DFT results

| formula | space group | system | method | result |
|---|---|---|---|---|
| cubic diamond (carbon) | - | substitutional Zn, charge 0, spin 1, about C2v symmetry, nucleus: C with 4 C at 1.49 to 1.56 Å, 1.49 Å from the atom with the most spin, mean of 4 alike | DD-PBE0 on HSE06 geometries | carbon-13 contact hyperfine coupling -7.04 MHz; b(¹³C) (where A∥ = a + 2b) 1.15 MHz; site spin magnetisation (Voronoi-cell integration) 0.007 electrons |
| 4H-carborundum | #186 | Mg incorporated on the Si sublattice next to Mg incorporated on the Si sublattice, 4H polytype, charge +1, spin 5/2, on the hexagonal site of Si and the quasi-cubic site of Si, about Cs symmetry, nucleus: C with 3 Si at 1.85 Å and 1 Mg at 2.11 Å, 3.24 Å from the atom with the most spin | HSE06 | carbon-13 contact hyperfine coupling 7.96 MHz; b(¹³C) (where A∥ = a + 2b) 7.25 MHz; site spin magnetisation (Voronoi-cell integration) 0.392 electrons; local s-channel spin population (PAW-sphere projection) 0.013 electrons; l = 1 component of the spin population in the atom's PAW sphere 0.217 electrons |